Task: estimate the r²SCAN+rVV10 with HSE06 band edges result for Sn on As's site in Ba2SrAs4 (Fdd2) (site 16b at 0.08 0 0.01).
Answer: no-phonon line energy for hole trapping by the defect in charge state -1 0.72 eV, reorganization energy for hole capture by the q = -1 defect 0.18 eV, mean phonon energy ħω for hole capture at q = -1 18 meV, lower-bound Huang-Rhys factor for capture of a hole by the defect with charge -1 10.1, classical barrier for nonradiative hole capture in charge state -1 0.42 eV and free-to-bound emission peak (radiative hole capture, initial q = -1) 0.55 eV